Calculated properties

Σ19 (331)[1-10] symmetric tilt grain boundary in bcc W
functional: r2SCAN
shortest W–W interatomic distance: 2.44 Å